{"formula": "ordered Sn0.5Si0.5O2", "sg": "C2", "xc": "PBEsol", "electron effective mass m* [m_0]": 0.65}
{"formula": "HfSrO2F2", "sg": "R3m", "xc": "WC", "electron effective mass m* [m_0]": 1.75}